Calculated properties

Formula  Case  Method  Remark  Result
Co on the Ru sublattice at the Σ9 (221)[1-10] symmetric tilt GB of CsCl-ordered RuAl  replacing Ru at the most compressed boundary site, coverage of one solute atom per 0.80 nm²  DFT (r2SCAN)  not checked against measurements  energy of the segregated solute minus that of the solute on a substitutional site in bulk RuAl -0.08 eV
P_Ru at the RuAl(110)/α-quartz SiO2(0001) coincidence interface with O-terminated SiO2  1 solute per 1.26 nm², 10:6 surface unit cell match, twist angle 0°, SiO2 strain 1.1% and -1%  DFT (r2SCAN)  not checked against measurements; an idealized interface, with no sites tried inside the SiO2; the partner has distorted; may not be fully relaxed; the host has moments that may be an artifact; the interface was relaxed in a higher electronic state  min E_seg vs. substitutional solute in bulk RuAl (E_seg < 0: segregation favored) -3.43 eV